Calculated properties

1. CuScAsI (P-3m1): DFT-r2SCAN volume 24 Å³ per atom
2. Ga3Te4Cl (Cm): r2SCAN+rVV10 calculated band gap 0.6 eV
3. rock-salt copper monochloride: r2SCAN+rVV10 density-of-states mass of the electrons 0.28 mₑ, electron mass in the lightest direction 0.28 mₑ, electron mass in the heaviest direction 0.28 mₑ, density-of-states mass of the holes 8.36 mₑ, hole mass in the lightest direction 1.05 mₑ, hole mass in the heaviest direction 1.05 mₑ; vs experimental value: CuCl (F-43m): hole mass 2 m_e; CuCl (phase not stated): electron mass 0.43 m_e (weighted average over directions)
4. Ga2MgTe4 (I-4): DFT-HSE06 calculated least direct gap 2.25 eV